monoclinic C26H12Cl4GaTe14 (No. 11) was studied in r²SCAN+D3(BJ), where its mean distance between the Te site and its first-shell neighbors equals 2.090 Å.